Relaxed structures from a DFT study of these cases:
- a layer of atomic O on the Si-terminated TaSi2(10-12) surface; 9.8 O atoms/nm²
- subsurface interstitial O under the Si-terminated TaSi2(10-12) surface
- inward diffusion of O at the Si-terminated TaSi2(10-12) surface
- outward diffusion of O at the Si-terminated TaSi2(10-12) surface
- the transition state for diffusion of O into the Si-terminated TaSi2(10-12) surface

They can include metastable forms, forms that only their symmetry keeps from distorting, and reference structures, such as a clean host or a free molecule. Many lattices were held, and may come from another functional. Learned potentials proposed many of the starting structures, and made any amorphous part.

A slab (10 O, 52 Si and 24 Ta atoms), relaxed in rev-vdW-DF2 with the first 24 atoms held:
86
Lattice="9.6002 0 0 0 10.607 0 0 0 23.9" pbc="T T F"
Si 1.147 6.573 5.538
Si 5.947 6.573 5.538
Si 3.547 10.157 5.5
Si 8.347 10.157 5.5
Si 2.4 2.47 5.988
Si 7.2 2.47 5.988
Si 3.654 5.536 6.361
Si 8.454 5.536 6.361
Ta 1.2 9.047 6.38
Ta 6 9.047 6.38
Ta 0 1.433 6.81
Ta 4.8 1.433 6.81
Ta 1.2 4.425 7.24
Ta 6 4.425 7.24
Si 3.654 7.937 7.259
Si 8.454 7.937 7.259
Si 2.4 0.395 7.632
Si 7.2 0.395 7.632
Si 3.547 3.315 8.12
Si 8.347 3.315 8.12
Si 1.147 6.899 8.082
Si 5.947 6.899 8.082
Si 0 9.819 8.569
Si 4.8 9.819 8.569
Si 1.256 2.263 8.919
Si 6.059 2.267 8.919
Ta 3.581 5.801 8.981
Ta 8.385 5.796 8.984
Ta 2.388 8.772 9.416
Ta 7.193 8.762 9.408
Ta 3.615 1.163 9.809
Ta 8.411 1.158 9.844
Si 1.248 4.675 9.816
Si 6.044 4.691 9.826
Si 9.593 7.757 10.24
Si 4.81 7.751 10.251
Si 8.327 3.648 10.645
Si 1.148 0.041 10.739
Si 5.958 0.044 10.703
Si 3.54 3.655 10.655
Si 2.369 6.601 11.165
Si 7.175 6.598 11.181
Ta 1.21 2.537 11.524
Ta 6.004 2.545 11.522
Si 3.668 9.63 11.532
Si 8.44 9.602 11.568
Ta 9.57 5.53 11.926
Ta 4.763 5.543 11.973
Si 3.657 1.434 12.38
Si 8.472 1.428 12.449
Ta 1.179 8.506 12.444
Ta 5.975 8.512 12.516
Si 2.335 4.536 12.77
Si 7.194 4.493 12.797
Si 5.932 0.442 13.214
Si 1.132 0.358 13.296
Si 3.512 7.44 13.364
Si 8.399 7.4 13.38
Si 0.022 3.348 13.668
Si 4.855 3.368 13.717
Si 6.006 6.306 14.133
Ta 8.329 9.886 14.147
Ta 3.598 9.994 14.075
Si 1.17 6.333 14.181
Ta 2.427 2.327 14.438
Ta 7.226 2.322 14.526
Ta 3.517 5.182 14.967
Ta 8.444 5.263 14.998
Si 5.92 9.109 15.202
Si 5.332 0.846 15.59
O 8.471 0.948 15.556
O 3.628 1.036 15.561
Si 5.937 4.43 15.697
Si 8.629 7.896 15.886
O 2.641 9.073 15.882
Si 0.984 9.487 15.89
Si 0.499 1.218 15.96
O 2.301 3.834 16.022
Si 3.623 7.595 15.989
O 7.356 3.739 16.195
Si 0.656 3.891 16.3
O 5.125 8.196 16.423
O 7.963 6.553 16.529
O 4.696 4.621 16.683
O 0.318 8.314 16.885
O 0.345 2.458 17.101

A slab (10 O, 52 Si and 24 Ta atoms), relaxed in rev-vdW-DF2 with the first 24 atoms held:
86
Lattice="9.6002 0 0 0 10.607 0 0 0 23.9" pbc="T T F"
Si 1.147 6.573 5.538
Si 5.947 6.573 5.538
Si 3.547 10.157 5.5
Si 8.347 10.157 5.5
Si 2.4 2.47 5.988
Si 7.2 2.47 5.988
Si 3.654 5.536 6.361
Si 8.454 5.536 6.361
Ta 1.2 9.047 6.38
Ta 6 9.047 6.38
Ta 0 1.433 6.81
Ta 4.8 1.433 6.81
Ta 1.2 4.425 7.24
Ta 6 4.425 7.24
Si 3.654 7.937 7.259
Si 8.454 7.937 7.259
Si 2.4 0.395 7.632
Si 7.2 0.395 7.632
Si 3.547 3.315 8.12
Si 8.347 3.315 8.12
Si 1.147 6.899 8.082
Si 5.947 6.899 8.082
Si 0 9.819 8.569
Si 4.8 9.819 8.569
Si 1.256 2.268 8.906
Si 6.056 2.268 8.906
Ta 3.581 5.805 8.987
Ta 8.381 5.805 8.987
Ta 2.4 8.764 9.423
Ta 7.2 8.764 9.423
Ta 3.6 1.152 9.82
Ta 8.4 1.152 9.82
Si 1.246 4.688 9.823
Si 6.046 4.688 9.823
Si 0.015 7.755 10.258
Si 4.815 7.755 10.258
Si 3.541 3.651 10.635
Si 8.341 3.651 10.635
Si 1.138 0.032 10.71
Si 5.939 0.032 10.71
Si 2.374 6.603 11.182
Si 7.174 6.603 11.182
Ta 1.221 2.537 11.503
Ta 6.021 2.537 11.503
Si 3.638 9.61 11.586
Si 8.439 9.61 11.586
Ta 4.775 5.543 11.973
Ta 9.575 5.543 11.973
Si 3.665 1.425 12.376
Si 8.465 1.425 12.376
Ta 1.177 8.53 12.544
Ta 5.977 8.53 12.544
Si 2.377 4.528 12.77
Si 7.177 4.528 12.77
Si 1.122 0.423 13.209
Si 5.922 0.423 13.209
Si 3.543 7.395 13.415
Si 8.343 7.395 13.415
Si 4.785 3.353 13.612
Si 9.585 3.353 13.612
Si 1.175 6.197 14.248
Si 5.975 6.197 14.248
Ta 3.617 10.003 14.157
Ta 8.417 10.003 14.157
Ta 2.364 2.341 14.402
Ta 7.165 2.341 14.402
Ta 3.558 5.139 15.088
Ta 8.358 5.139 15.088
Si 1.069 8.618 15.238
Si 5.869 8.618 15.238
Si 0.455 1.13 15.589
Si 5.255 1.13 15.589
O 3.574 1.163 15.569
O 8.374 1.163 15.569
Si 1.197 4.122 15.758
Si 5.997 4.122 15.758
Si 3.844 7.663 15.911
Si 8.644 7.663 15.911
O 0.393 10.067 15.884
O 5.193 10.067 15.884
O 2.618 8.861 15.956
O 7.418 8.861 15.956
O 4.607 4.09 16.601
O 9.408 4.09 16.601
O 3.359 6.371 16.747
O 8.159 6.371 16.747

A slab (10 O, 52 Si and 24 Ta atoms), relaxed in rev-vdW-DF2 with the first 24 atoms held:
86
Lattice="9.6002 0 0 0 10.607 0 0 0 23.9" pbc="T T F"
Si 1.147 6.573 5.538
Si 5.947 6.573 5.538
Si 3.547 10.157 5.5
Si 8.347 10.157 5.5
Si 2.4 2.47 5.988
Si 7.2 2.47 5.988
Si 3.654 5.536 6.361
Si 8.454 5.536 6.361
Ta 1.2 9.047 6.38
Ta 6 9.047 6.38
Ta 0 1.433 6.81
Ta 4.8 1.433 6.81
Ta 1.2 4.425 7.24
Ta 6 4.425 7.24
Si 3.654 7.937 7.259
Si 8.454 7.937 7.259
Si 2.4 0.395 7.632
Si 7.2 0.395 7.632
Si 3.547 3.315 8.12
Si 8.347 3.315 8.12
Si 1.147 6.899 8.082
Si 5.947 6.899 8.082
Si 0 9.819 8.569
Si 4.8 9.819 8.569
Si 1.256 2.268 8.92
Si 6.057 2.266 8.922
Ta 3.583 5.8 8.986
Ta 8.382 5.797 8.986
Ta 2.397 8.758 9.411
Ta 7.195 8.761 9.411
Ta 3.607 1.159 9.816
Ta 8.407 1.164 9.82
Si 1.241 4.686 9.831
Si 6.044 4.682 9.83
Si 0.005 7.743 10.241
Si 4.813 7.748 10.252
Si 1.148 0.041 10.693
Si 5.949 0.039 10.698
Si 3.547 3.655 10.653
Si 8.344 3.66 10.659
Si 2.38 6.596 11.18
Si 7.179 6.589 11.182
Ta 1.224 2.532 11.531
Ta 6.024 2.532 11.536
Si 3.649 9.62 11.541
Si 8.455 9.616 11.528
Ta 4.777 5.542 11.99
Ta 9.581 5.546 12
Si 3.671 1.42 12.383
Si 8.46 1.44 12.393
Ta 1.173 8.528 12.465
Ta 5.976 8.512 12.514
Si 2.374 4.499 12.776
Si 7.185 4.502 12.812
Si 1.12 0.403 13.219
Si 5.917 0.408 13.224
Si 3.525 7.425 13.367
Si 8.317 7.414 13.395
Si 0.044 3.328 13.703
Si 4.852 3.331 13.718
Ta 3.565 9.974 14.085
Ta 8.376 10 14.063
Si 5.973 6.329 14.179
Si 1.155 6.327 14.258
Ta 2.445 2.254 14.489
Ta 7.222 2.294 14.516
Ta 3.554 5.213 14.993
Ta 8.382 5.191 15.099
Si 0.92 8.808 15.142
Si 5.772 8.935 15.303
Si 0.545 0.759 15.636
Si 5.32 0.79 15.612
O 3.626 0.941 15.596
O 8.461 0.987 15.562
Si 1.172 4.273 15.679
Si 5.92 4.398 15.706
Si 8.565 7.787 15.904
O 2.486 8.908 15.892
O 7.387 9.044 15.893
Si 3.499 7.51 16.091
O 2.585 3.578 16.16
O 7.28 3.626 16.207
O 4.947 8.176 16.561
O 9.587 4.462 16.708
O 4.742 4.753 16.714
O 8 6.497 16.689

A slab (10 O, 52 Si and 24 Ta atoms), relaxed in rev-vdW-DF2 with the first 24 atoms held:
86
Lattice="9.6002 0 0 0 10.607 0 0 0 23.9" pbc="T T F"
Si 1.147 6.573 5.538
Si 5.947 6.573 5.538
Si 3.547 10.157 5.5
Si 8.347 10.157 5.5
Si 2.4 2.47 5.988
Si 7.2 2.47 5.988
Si 3.654 5.536 6.361
Si 8.454 5.536 6.361
Ta 1.2 9.047 6.38
Ta 6 9.047 6.38
Ta 0 1.433 6.81
Ta 4.8 1.433 6.81
Ta 1.2 4.425 7.24
Ta 6 4.425 7.24
Si 3.654 7.937 7.259
Si 8.454 7.937 7.259
Si 2.4 0.395 7.632
Si 7.2 0.395 7.632
Si 3.547 3.315 8.12
Si 8.347 3.315 8.12
Si 1.147 6.899 8.082
Si 5.947 6.899 8.082
Si 0 9.819 8.569
Si 4.8 9.819 8.569
Si 1.25 2.257 8.926
Si 6.058 2.264 8.913
Ta 3.582 5.801 8.982
Ta 8.39 5.795 8.983
Ta 2.388 8.778 9.415
Ta 7.198 8.766 9.412
Ta 3.612 1.161 9.814
Ta 8.404 1.154 9.847
Si 1.248 4.673 9.818
Si 6.05 4.687 9.816
Si 4.811 7.754 10.247
Si 9.593 7.763 10.243
Si 3.532 3.648 10.649
Si 8.328 3.644 10.642
Si 5.96 0.042 10.71
Si 1.146 0.042 10.756
Si 2.362 6.601 11.159
Si 7.169 6.604 11.168
Ta 1.212 2.542 11.54
Ta 6.002 2.543 11.509
Si 3.666 9.628 11.532
Si 8.439 9.602 11.595
Ta 4.757 5.543 11.932
Ta 9.564 5.53 11.921
Si 3.636 1.431 12.394
Si 8.491 1.418 12.445
Ta 1.185 8.505 12.444
Ta 5.976 8.513 12.521
Si 2.339 4.547 12.779
Si 7.17 4.511 12.768
Si 5.922 0.436 13.212
Si 1.137 0.353 13.35
Si 3.528 7.42 13.351
Si 8.401 7.405 13.384
Si 4.828 3.346 13.668
Si 9.584 3.384 13.671
Si 5.96 6.292 14.123
Ta 3.599 9.979 14.071
Si 1.175 6.31 14.174
Ta 8.382 9.88 14.207
Ta 7.215 2.295 14.482
Ta 2.394 2.364 14.468
Ta 3.58 5.155 14.98
Ta 8.354 5.305 14.983
Si 5.939 9.14 15.216
O 3.615 1.045 15.549
Si 5.315 0.879 15.58
O 8.477 1.009 15.564
Si 6.058 4.263 15.676
Si 8.607 7.893 15.911
O 2.664 8.974 15.852
O 2.247 3.892 16.03
Si 3.691 7.549 15.971
Si 1.006 9.33 15.991
Si 0.443 1.404 16.085
Si 0.586 4.023 16.239
O 5.163 8.203 16.424
O 7.868 6.562 16.499
O 4.745 4.495 16.606
O 0.973 0.082 16.922
O 0.368 8.073 16.873
O 0.215 2.674 17.14

A slab (10 O, 52 Si and 24 Ta atoms), relaxed in rev-vdW-DF2 with the first 24 atoms held:
86
Lattice="9.6002 0 0 0 10.607 0 0 0 23.9" pbc="T T F"
Si 1.147 6.573 5.538
Si 5.947 6.573 5.538
Si 3.547 10.157 5.5
Si 8.347 10.157 5.5
Si 2.4 2.47 5.988
Si 7.2 2.47 5.988
Si 3.654 5.536 6.361
Si 8.454 5.536 6.361
Ta 1.2 9.047 6.38
Ta 6 9.047 6.38
Ta 0 1.433 6.81
Ta 4.8 1.433 6.81
Ta 1.2 4.425 7.24
Ta 6 4.425 7.24
Si 3.654 7.937 7.259
Si 8.454 7.937 7.259
Si 2.4 0.395 7.632
Si 7.2 0.395 7.632
Si 3.547 3.315 8.12
Si 8.347 3.315 8.12
Si 1.147 6.899 8.082
Si 5.947 6.899 8.082
Si 0 9.819 8.569
Si 4.8 9.819 8.569
Si 1.255 2.263 8.924
Si 6.058 2.267 8.916
Ta 3.581 5.803 8.988
Ta 8.384 5.798 8.982
Ta 2.39 8.769 9.416
Ta 7.195 8.761 9.404
Ta 3.614 1.158 9.811
Ta 8.41 1.162 9.831
Si 1.246 4.683 9.828
Si 6.045 4.693 9.828
Si 9.594 7.755 10.248
Si 4.813 7.749 10.258
Si 8.333 3.658 10.644
Si 1.155 0.046 10.729
Si 5.956 0.034 10.709
Si 3.539 3.656 10.65
Si 2.372 6.6 11.172
Si 7.183 6.597 11.184
Ta 1.221 2.548 11.534
Ta 6.012 2.537 11.517
Si 3.668 9.621 11.538
Si 8.444 9.611 11.535
Ta 9.561 5.542 11.964
Ta 4.768 5.552 11.97
Si 3.66 1.433 12.381
Si 8.477 1.426 12.412
Ta 1.181 8.511 12.458
Ta 5.979 8.501 12.529
Si 2.348 4.538 12.789
Si 7.176 4.507 12.791
Si 5.92 0.409 13.22
Si 1.148 0.371 13.275
Si 3.512 7.408 13.397
Si 8.399 7.422 13.462
Si 4.847 3.329 13.681
Si 9.598 3.366 13.675
Ta 8.414 9.94 14.07
Ta 3.585 9.987 14.084
Si 1.187 6.261 14.206
Si 5.978 6.284 14.187
Ta 2.416 2.333 14.45
Ta 7.214 2.259 14.486
Ta 3.571 5.119 14.997
Ta 8.387 5.245 15.039
Si 5.749 8.878 15.287
O 8.5 0.963 15.501
Si 5.307 0.829 15.595
O 3.614 1.029 15.562
Si 6.067 4.221 15.707
Si 0.903 9.447 15.799
O 2.545 9.014 15.861
O 7.333 8.999 15.937
Si 0.519 1.183 15.974
O 2.261 3.814 16.031
Si 8.508 7.768 16.013
Si 3.442 7.499 16.056
Si 0.594 3.817 16.269
O 4.913 8.126 16.536
O 4.751 4.472 16.627
O 8.019 6.385 16.696
O 0.189 8.372 16.869
O 0.346 2.401 17.131

A slab (10 O, 52 Si and 24 Ta atoms), relaxed in rev-vdW-DF2 with the first 24 atoms held:
86
Lattice="9.6002 0 0 0 10.607 0 0 0 23.9" pbc="T T F"
Si 1.147 6.573 5.538
Si 5.947 6.573 5.538
Si 3.547 10.157 5.5
Si 8.347 10.157 5.5
Si 2.4 2.47 5.988
Si 7.2 2.47 5.988
Si 3.654 5.536 6.361
Si 8.454 5.536 6.361
Ta 1.2 9.047 6.38
Ta 6 9.047 6.38
Ta 0 1.433 6.81
Ta 4.8 1.433 6.81
Ta 1.2 4.425 7.24
Ta 6 4.425 7.24
Si 3.654 7.937 7.259
Si 8.454 7.937 7.259
Si 2.4 0.395 7.632
Si 7.2 0.395 7.632
Si 3.547 3.315 8.12
Si 8.347 3.315 8.12
Si 1.147 6.899 8.082
Si 5.947 6.899 8.082
Si 0 9.819 8.569
Si 4.8 9.819 8.569
Si 1.255 2.263 8.927
Si 6.06 2.266 8.919
Ta 3.583 5.797 8.986
Ta 8.383 5.794 8.985
Ta 2.387 8.776 9.415
Ta 7.195 8.764 9.405
Ta 3.613 1.161 9.82
Ta 8.406 1.163 9.839
Si 1.245 4.672 9.828
Si 6.049 4.691 9.818
Si 9.595 7.747 10.232
Si 4.807 7.755 10.246
Si 1.144 0.045 10.736
Si 5.954 0.045 10.701
Si 3.545 3.646 10.664
Si 8.332 3.651 10.654
Si 2.378 6.586 11.165
Si 7.185 6.608 11.182
Ta 1.213 2.53 11.541
Ta 5.999 2.548 11.519
Si 3.663 9.634 11.542
Si 8.45 9.611 11.555
Ta 4.77 5.544 11.954
Ta 9.587 5.52 11.973
Si 3.647 1.435 12.409
Ta 1.196 8.508 12.394
Si 8.483 1.402 12.453
Ta 5.974 8.526 12.504
Si 2.367 4.509 12.774
Si 7.161 4.491 12.766
Si 5.934 0.442 13.217
Si 1.161 0.331 13.321
Si 3.547 7.446 13.373
Si 8.365 7.404 13.354
Si 4.867 3.321 13.738
Si 0.005 3.365 13.697
Ta 8.351 9.899 14.128
Ta 3.613 9.981 14.107
Si 5.976 6.285 14.152
Si 1.208 6.457 14.165
Ta 2.408 2.339 14.482
Ta 7.242 2.315 14.517
Ta 3.564 5.16 14.912
Ta 8.317 5.259 14.968
Si 5.989 9.153 15.216
Si 5.35 0.871 15.594
O 8.563 0.949 15.569
O 3.646 1.038 15.583
Si 5.93 4.329 15.741
O 9.532 8.953 15.695
Si 3.838 7.48 15.974
O 2.803 8.985 15.976
Si 0.516 1.342 16.142
Si 0.638 3.942 16.138
O 2.329 3.927 16.059
Si 9.592 7.274 16.14
O 5.293 8.157 16.431
O 8.221 6.554 16.581
Si 1.311 9.227 16.667
O 0.25 2.661 17.133
O 1.082 0.123 17.184
O 1.015 7.772 17.41

A slab (10 O, 52 Si and 24 Ta atoms), relaxed in rev-vdW-DF2 with the first 24 atoms held:
86
Lattice="9.6002 0 0 0 10.607 0 0 0 23.9" pbc="T T F"
Si 1.147 6.573 5.538
Si 5.947 6.573 5.538
Si 3.547 10.157 5.5
Si 8.347 10.157 5.5
Si 2.4 2.47 5.988
Si 7.2 2.47 5.988
Si 3.654 5.536 6.361
Si 8.454 5.536 6.361
Ta 1.2 9.047 6.38
Ta 6 9.047 6.38
Ta 0 1.433 6.81
Ta 4.8 1.433 6.81
Ta 1.2 4.425 7.24
Ta 6 4.425 7.24
Si 3.654 7.937 7.259
Si 8.454 7.937 7.259
Si 2.4 0.395 7.632
Si 7.2 0.395 7.632
Si 3.547 3.315 8.12
Si 8.347 3.315 8.12
Si 1.147 6.899 8.082
Si 5.947 6.899 8.082
Si 0 9.819 8.569
Si 4.8 9.819 8.569
Si 1.254 2.256 8.927
Si 6.061 2.266 8.911
Ta 3.58 5.804 8.977
Ta 8.387 5.798 8.983
Ta 2.392 8.774 9.417
Ta 7.2 8.762 9.422
Ta 3.619 1.163 9.809
Ta 8.403 1.156 9.848
Si 1.253 4.672 9.814
Si 6.047 4.69 9.823
Si 0 7.759 10.247
Si 4.809 7.752 10.26
Si 8.324 3.645 10.642
Si 3.537 3.655 10.646
Si 5.963 0.043 10.707
Si 1.148 0.044 10.756
Si 2.364 6.6 11.155
Si 7.168 6.606 11.173
Ta 1.216 2.544 11.541
Ta 6.006 2.546 11.505
Si 3.673 9.637 11.528
Si 8.449 9.603 11.601
Ta 9.564 5.521 11.91
Ta 4.752 5.555 11.955
Si 3.642 1.445 12.384
Si 8.489 1.42 12.444
Ta 1.205 8.513 12.447
Ta 5.983 8.522 12.537
Si 7.165 4.512 12.762
Si 2.341 4.552 12.781
Si 5.935 0.453 13.206
Si 1.133 0.358 13.347
Si 3.532 7.431 13.431
Si 8.391 7.396 13.388
Si 4.826 3.357 13.663
Si 9.598 3.396 13.681
Si 1.089 6.329 14.119
Si 5.955 6.282 14.148
Ta 3.603 10.013 14.057
Ta 8.398 9.873 14.217
Ta 7.22 2.335 14.478
Ta 2.395 2.367 14.455
Ta 3.535 5.186 15.005
Ta 8.325 5.275 14.983
Si 5.961 9.192 15.209
O 3.628 1.067 15.538
Si 5.329 0.907 15.57
O 8.473 1.038 15.555
Si 5.883 4.213 15.699
Si 3.752 7.705 15.906
Si 8.576 7.9 15.931
O 2.648 9.006 15.902
O 2.299 3.857 16.049
Si 0.978 9.342 16.031
Si 0.441 1.416 16.082
Si 0.629 4.059 16.274
O 5.203 8.267 16.446
O 7.848 6.547 16.479
O 3.215 6.371 16.65
O 0.95 0.103 16.948
O 0.328 8.082 16.9
O 0.231 2.692 17.136

A slab (10 O, 52 Si and 24 Ta atoms), relaxed in rev-vdW-DF2 with the first 24 atoms held:
86
Lattice="9.6002 0 0 0 10.607 0 0 0 23.9" pbc="T T F"
Si 1.147 6.573 5.538
Si 5.947 6.573 5.538
Si 3.547 10.157 5.5
Si 8.347 10.157 5.5
Si 2.4 2.47 5.988
Si 7.2 2.47 5.988
Si 3.654 5.536 6.361
Si 8.454 5.536 6.361
Ta 1.2 9.047 6.38
Ta 6 9.047 6.38
Ta 0 1.433 6.81
Ta 4.8 1.433 6.81
Ta 1.2 4.425 7.24
Ta 6 4.425 7.24
Si 3.654 7.937 7.259
Si 8.454 7.937 7.259
Si 2.4 0.395 7.632
Si 7.2 0.395 7.632
Si 3.547 3.315 8.12
Si 8.347 3.315 8.12
Si 1.147 6.899 8.082
Si 5.947 6.899 8.082
Si 0 9.819 8.569
Si 4.8 9.819 8.569
Si 1.253 2.258 8.926
Si 6.058 2.266 8.916
Ta 3.583 5.802 8.979
Ta 8.385 5.796 8.982
Ta 2.389 8.773 9.418
Ta 7.196 8.765 9.412
Ta 3.616 1.158 9.814
Ta 8.402 1.158 9.84
Si 1.248 4.676 9.822
Si 6.05 4.691 9.821
Si 9.59 7.759 10.244
Si 4.815 7.752 10.259
Si 3.541 3.649 10.646
Si 8.333 3.653 10.645
Si 1.148 0.046 10.746
Si 5.957 0.035 10.718
Si 2.371 6.594 11.153
Si 7.173 6.606 11.178
Ta 1.221 2.544 11.539
Ta 6.009 2.534 11.512
Si 3.671 9.629 11.54
Si 8.448 9.617 11.573
Ta 4.764 5.545 11.949
Ta 9.559 5.541 11.942
Si 3.647 1.432 12.395
Si 8.482 1.422 12.434
Ta 1.197 8.509 12.425
Ta 5.984 8.508 12.545
Si 7.164 4.504 12.759
Si 2.335 4.551 12.762
Si 5.926 0.417 13.24
Si 1.148 0.349 13.333
Si 3.52 7.414 13.373
Si 8.417 7.436 13.461
Si 4.844 3.321 13.698
Si 0.001 3.388 13.673
Ta 3.572 9.982 14.088
Si 1.155 6.33 14.166
Si 5.956 6.263 14.152
Ta 8.468 9.95 14.155
Ta 7.212 2.3 14.496
Ta 2.395 2.36 14.461
Ta 3.54 5.153 14.901
Ta 8.323 5.244 14.989
Si 5.763 8.907 15.291
O 8.516 1.058 15.547
Si 5.288 0.844 15.596
O 3.591 1.03 15.556
Si 5.876 4.249 15.724
O 2.507 8.912 15.819
O 2.323 3.897 16.047
Si 3.463 7.458 15.996
Si 8.476 7.744 16.029
O 7.337 9.011 15.982
Si 0.866 9.353 15.989
Si 0.478 1.42 16.11
Si 0.645 4.029 16.233
O 4.912 8.116 16.504
O 7.873 6.36 16.619
O 0.191 8.15 16.932
O 0.956 0.088 16.955
O 0.264 2.699 17.161

A slab (10 O, 52 Si and 24 Ta atoms), relaxed in rev-vdW-DF2 with the first 24 atoms held:
86
Lattice="9.6002 0 0 0 10.607 0 0 0 23.9" pbc="T T F"
Si 1.147 6.573 5.538
Si 5.947 6.573 5.538
Si 3.547 10.157 5.5
Si 8.347 10.157 5.5
Si 2.4 2.47 5.988
Si 7.2 2.47 5.988
Si 3.654 5.536 6.361
Si 8.454 5.536 6.361
Ta 1.2 9.047 6.38
Ta 6 9.047 6.38
Ta 0 1.433 6.81
Ta 4.8 1.433 6.81
Ta 1.2 4.425 7.24
Ta 6 4.425 7.24
Si 3.654 7.937 7.259
Si 8.454 7.937 7.259
Si 2.4 0.395 7.632
Si 7.2 0.395 7.632
Si 3.547 3.315 8.12
Si 8.347 3.315 8.12
Si 1.147 6.899 8.082
Si 5.947 6.899 8.082
Si 0 9.819 8.569
Si 4.8 9.819 8.569
Si 1.247 2.263 8.933
Si 6.056 2.264 8.921
Ta 3.584 5.8 8.983
Ta 8.392 5.796 8.984
Ta 2.389 8.776 9.413
Ta 7.195 8.766 9.406
Ta 3.614 1.161 9.812
Ta 8.406 1.162 9.846
Si 1.25 4.674 9.819
Si 6.055 4.682 9.812
Si 9.598 7.756 10.238
Si 4.81 7.749 10.255
Si 5.947 0.046 10.698
Si 3.527 3.646 10.659
Si 8.325 3.653 10.654
Si 1.145 0.047 10.753
Si 2.385 6.6 11.172
Si 7.169 6.604 11.173
Ta 5.998 2.552 11.522
Si 3.665 9.637 11.531
Ta 1.212 2.543 11.556
Si 8.438 9.617 11.555
Ta 4.78 5.521 11.925
Ta 9.585 5.527 11.931
Si 3.637 1.452 12.397
Ta 1.181 8.51 12.426
Si 8.477 1.437 12.459
Ta 5.969 8.517 12.529
Si 7.177 4.5 12.797
Si 2.352 4.553 12.805
Si 5.934 0.457 13.22
Si 1.108 0.337 13.349
Si 8.409 7.403 13.332
Si 3.533 7.382 13.365
Si 4.85 3.357 13.729
Si 9.597 3.392 13.697
Si 5.937 6.29 14.128
Ta 8.265 9.895 14.127
Ta 3.583 9.98 14.069
Si 1.165 6.403 14.194
Ta 2.414 2.333 14.471
Ta 7.238 2.305 14.547
Ta 3.556 5.203 14.965
Ta 8.351 5.352 15.016
Si 5.923 9.1 15.239
Si 5.329 0.84 15.573
O 8.579 0.891 15.588
O 3.625 1.033 15.583
Si 5.911 4.284 15.744
O 2.728 8.915 15.653
Si 8.806 8.033 15.856
Si 0.561 1.235 16.133
O 2.307 3.917 16.059
Si 0.615 3.936 16.184
O 8 6.696 16.415
Si 3.705 7.547 16.509
O 5.252 8.194 16.501
O 0.41 8.185 16.969
Si 1.753 9.107 17.016
O 1.21 0.037 17.118
O 0.287 2.579 17.101
O 2.869 8.242 17.882

A slab (10 O, 52 Si and 24 Ta atoms), relaxed in rev-vdW-DF2 with the first 24 atoms held:
86
Lattice="9.6002 0 0 0 10.607 0 0 0 23.9" pbc="T T F"
Si 1.147 6.573 5.538
Si 5.947 6.573 5.538
Si 3.547 10.157 5.5
Si 8.347 10.157 5.5
Si 2.4 2.47 5.988
Si 7.2 2.47 5.988
Si 3.654 5.536 6.361
Si 8.454 5.536 6.361
Ta 1.2 9.047 6.38
Ta 6 9.047 6.38
Ta 0 1.433 6.81
Ta 4.8 1.433 6.81
Ta 1.2 4.425 7.24
Ta 6 4.425 7.24
Si 3.654 7.937 7.259
Si 8.454 7.937 7.259
Si 2.4 0.395 7.632
Si 7.2 0.395 7.632
Si 3.547 3.315 8.12
Si 8.347 3.315 8.12
Si 1.147 6.899 8.082
Si 5.947 6.899 8.082
Si 0 9.819 8.569
Si 4.8 9.819 8.569
Si 1.249 2.257 8.928
Si 6.053 2.259 8.924
Ta 3.586 5.795 8.977
Ta 8.389 5.797 8.978
Ta 2.389 8.782 9.409
Ta 7.189 8.772 9.414
Ta 3.606 1.157 9.826
Ta 8.406 1.163 9.832
Si 1.258 4.676 9.818
Si 6.056 4.682 9.823
Si 4.794 7.761 10.24
Si 9.593 7.767 10.236
Si 8.34 3.646 10.65
Si 5.953 0.045 10.748
Si 3.543 3.644 10.65
Si 1.16 0.05 10.758
Si 2.377 6.605 11.146
Si 7.175 6.603 11.151
Ta 1.235 2.539 11.546
Ta 6.02 2.539 11.541
Si 3.659 9.629 11.569
Si 8.46 9.626 11.555
Ta 4.755 5.546 11.932
Ta 9.563 5.544 11.918
Si 3.676 1.413 12.427
Si 8.476 1.406 12.427
Ta 1.203 8.51 12.418
Ta 5.999 8.506 12.431
Si 7.158 4.543 12.731
Si 2.334 4.559 12.76
Si 1.144 0.329 13.378
Si 5.931 0.334 13.361
Si 3.591 7.444 13.391
Si 8.402 7.454 13.373
Si 0.003 3.382 13.679
Si 4.821 3.38 13.682
Si 1.163 6.334 14.128
Si 5.985 6.337 14.147
Ta 8.415 9.929 14.134
Ta 3.625 9.948 14.161
Ta 2.391 2.36 14.45
Ta 7.188 2.364 14.434
Ta 3.526 5.178 14.91
Ta 8.347 5.247 14.872
O 8.427 1.045 15.511
O 3.61 1.139 15.615
Si 5.949 4.364 15.742
Si 5.279 1.25 15.802
O 7.197 8.847 15.881
O 2.406 8.859 15.871
O 2.256 3.951 16.024
Si 3.466 7.489 16.031
Si 8.286 7.51 16.026
Si 0.733 9.274 15.997
Si 5.53 9.261 16.01
Si 0.397 1.383 16.069
Si 0.568 4.054 16.222
O 0.84 0.045 16.927
O 5.681 0.075 16.901
O 4.777 8.075 16.907
O 9.587 8.086 16.908
O 0.226 2.682 17.103
